DFT results

Task: estimate the a mean-field microkinetic model on r2SCAN+rVV10//rev-vdW-DF2 (worse than guessing on published processes) result for the thermal ALD process for NbSi2 with Nb(CH3)3Cl2 as the first precursor and SiH3N(CH3)2 as the second reactant on Si-terminated NbSi2(10-12) (doses: 10 Pa for 2 s then 100 Pa for 10 s, with 5 s purges) (remark: this model missed its lab check; the model has no sink for the precursor's carbon, so any that stays limits growth; some by-products' volatility is assumed; saturation is unsure, as dense layers rebuild the surface; no growth of NbSi2, with solid SiC favoured; that may be false, as this functional puts deposition too far uphill; not yet steady).
Answer: net growth per cycle (GPC) of Nb at 100 °C 0.00 atoms/nm² and net growth per cycle (GPC) of Si at 100 °C 0.00 atoms/nm²